Simulation summary

Q: What does MACE-MPA-0 (machine-learned potential) give for YSc₄Ni₅ (P4/mmm)?
A: The compression modulus is 101 GPa.

Q: What does r²SCAN give for PtAg₃ (P6₃/mmc) (initialized in the P63/mmc phase)?
A: The compression modulus is 116 GPa.

Q: What does GGA-PBEsol give for BiAlO₃ (Pcca)?
A: The compression modulus is 96 GPa.

Q: What does MACE-MPA-0 (machine-learned potential) give for LaCeMn₂Al₆ (Fm3̄m)?
A: The compression modulus is 96 GPa.

Q: What does GGA-PBEsol give for CrPd₈ (I4/mmm) (ferromagnetic configuration)?
A: The compression modulus is 198 GPa.

Task: estimate the PET-OMat-S (machine-learned potential) result for Fe6Al2PN (C2/m).
Answer: compression modulus 143 GPa

Q: What does PET-MAD-S 1.6 (machine-learned potential) give for ScInB₂N₄ (P4/mmm)?
A: The compression modulus is 207 GPa.

Q: What does GGA-PBEsol give for Mo₃Ru₄Co (Cmm2)?
A: The compression modulus is 298 GPa.

Q: What does LDA give for CsGaCl₃ (Pm3̄m)?
A: The compression modulus is 41 GPa.

Task: estimate the rigid-ion Morse (force field) result for BaSr₂Zn₃O₆ (C2).
Answer: compression modulus 79 GPa

Q: What does PET-OMat-S (machine-learned potential) give for In₄Al₃Sb₄As₃ (Imm2)?
A: The compression modulus is 47 GPa.

Task: estimate the PET-MAD-S 1.6 (machine-learned potential) result for BaSrPb₂S₄ (P2/m) (constrained to the BaSrPb₂Se₄ lattice).
Answer: compression modulus 34 GPa